Calculated properties

amorphous-SiO2/β-Ga2O3(-201) stack, O atom (bonded to 2 Si at 1.62 to 1.64 Å with an angle of 154°; 6.2 Å into the amorphous SiO2 from the interface) in a stack; HSE06 ΔSCF (remark: atoms' shifts narrowly missed their lab check; one small model of the interface; includes this model's interface dipole); core-level O 1s binding-energy shift (relative to the mean line inside the β-Ga2O3): 1.59 eV
fluorinated silica glass (SiOF) at 7 at.% F (simulated as Si36F8O68), one Xe atom, transition state at the bottleneck of one cell, ring of 10 Si and 10 O atoms, centered 1.17 Å from the nearest atom of the unperturbed glass, shortest contact Xe–F 2.80 Å; r²SCAN+rVV10 (remark: the glass is a bond-switching model); Bader charge of Xe: 0.07 e; largest displacement of an atom of the glass: 2.32 Å; strain energy of the glass: 1.25 eV